DFT results

* Si(100)-(2×1) with two Cl atoms per dimer, one at each end, surface Si atom (bonded to 3 Si, and to O of the adsorbate; 1.8 Å below the adsorbate-free surface's top heavy atom) beside reacted Ti(OMe)4 (turned into C4H12ClO4Ti (with Cl from the slab, on Si)), coverage 0.85 per nm²: PBEsol ΔSCF on r2SCAN+rVV10 geometries (remark: its lab check passed, but had no case like this; other products may be lower) Si 2p3/2 BE (vs. E_vac of the adsorbate-free surface, one-point calibration to experiment) 105.91 eV, ΔBE(Si 2p3/2) vs. the substrate peak 0.90 eV